DFT results

* Rb3Cd2Cl7 (I4/mmm): r2SCAN+rVV10 density 3.44 g/cc, energy above the convex hull of competing phases 14 meV per atom, energy of cohesion 3.09 eV atom⁻¹
* negatively charged NV center with three cap-site silicon atoms in diamond strained by (+1.2%, +1.2%, 0%): r2SCAN hyperfine tensor with core polarisation isotropic part of the ¹³C hyperfine tensor at C1 123 MHz
* zinc phosphorus triselenide (R-3), (0001) surface, against: water: r2SCAN+rVV10 semi-local DFT ionization potential (IP) 5.74 eV, electron affinity χ from a semilocal functional 3.92 eV
* Al2Nb2Re2O15 (R-3m): r2SCAN volume per atom 17 Å³/atom
* BaAu2 (P6/mmm), (10-12) surface: PBE γ_surf 0.5 J/m²
* 1T-LiTiS2 (P-3m1): r2SCAN+rVV10 (remark: the magnetic order is undecided) largest atom-resolved magnetic moment 0.62 μ_B, spontaneous magnetization 0.15 T, magnitude of the spin polarisation of the Fermi-level density of states 27 %, energy of the lowest non-ferromagnetic order relative to the ferromagnetic state 3 meV per magnetic atom
* Li2IrZn (F-43m), (110) surface: r2SCAN γ_surf 1.1 J/m²
* BaRh (Pnma), (100) surface: r2SCAN γ_surf 0.7 J/m²
* bixbyite indium sesquioxide (Ia-3): DD-r2SCANH with spin-orbit coupling calculated E_gap 3.5 eV; vs expt.: band gap = 2.6 eV
* KLiSb2O6 (R3), (11-20) surface: r2SCAN+rVV10 semi-local DFT ionization potential (IP) 6.46 eV, electron affinity χ from a semilocal functional 4.74 eV
* Th3Pa (Pm-3m): PBE calculated E_gap 0.0 eV
* ZnInIO6 (P4_2nm), (110) surface, against: SiC: HSE06, with the vacuum from r2SCAN+rVV10 HSE06-calculated ionization energy (IE) 9.41 eV, E_vac − EC (HSE06) 6.96 eV
* LaCoSi2 (Cmcm), (131) surface: r2SCAN work function 3.5 eV
* TbNi2Si2 (I4/mmm): r2SCAN (remark: 4f moments left out) net magnetization 0.0 μ_B/atom
* Cs2ZnO2 (Ibam): r2SCAN density 5.32 g/cc, energy above the convex hull of competing phases 33 meV per atom, energy of cohesion 3.10 eV atom⁻¹
* GaAs, doped with 10^15.4 cm⁻³ Be, grown at 480 °C with anion share 0.8: VASP (PBEsol) log10 of the hole concentration in cm⁻³ 16.42, log10 concentration at the solubility limit (at./cm³) 20.40, supersaturation Δμ -1.15 eV
* Pt on Ru(0001) at 10000 Pa and 150 °C: RPBE energy change of the most favourable swap with the second atomic layer 0.93 eV, activation energy for O + H 0.73 eV, ΔE‡(OH + H) 0.31 eV
* InGaO2Cl2 (P2/c): r2SCAN+rVV10 me* 0.36 m_e
* YCo2Al2C (P4/mmm): r2SCAN calculated E_gap 0.0 eV
* WS2–MoS2 alloy (20% MoS2) doped with Ta to 10^17.5 cm⁻³ and grown at 1025 °C at anion share 0.7: VASP (PBEsol) log10 of the hole concentration in cm⁻³ 17.19, supersaturation Δμ -1.57 eV
* CuZrTe2 (Pm): r2SCAN+rVV10 largest atom-resolved magnetic moment 0.45 μ_B, magnitude of the spin polarisation of the Fermi-level density of states 8 %
* Si supercell with 3 H inserted, 1 Si deleted and a net charge of +1 (structure no. 108426): our DFT code (PBEsol) total energy change from the initial state -1.23 eV
* LuTeBr (P21/m), (10-2) surface: r2SCAN+D4 γ_surf 0.2 J/m²
* YAuTe2 (R-3m): HSE06 calculated E_gap 1.5 eV
* cubic sodium chlorate: r2SCAN self-trapped hole (STH) binding energy 1.08 eV, position of the hole polaron level relative to the valence band edge 2.63 eV
* anti-NiAs-type niobium(III) nitride: PBE net magnetization 0.0 μ_B/atom
* CaGaGeH (P3m1): r2SCAN+rVV10 net magnetization 0.0 μ_B/atom
* RaNiSi (Pnma), (201) surface, no spin: r2SCAN γ_surf 0.6 J/m²
* LaZrGe (I4/mmm): r2SCAN+rVV10 E_f -0.8 eV atom⁻¹
* TlCuHfSe3 (Cmcm): r2SCAN+rVV10 net magnetization 0.0 μ_B/atom
* CaGa4 (C2/m): r2SCAN net magnetization 0.0 μ_B/atom
* Rb5H4Cl (P4/m): r2SCAN+rVV10 net magnetization 0.0 μ_B/atom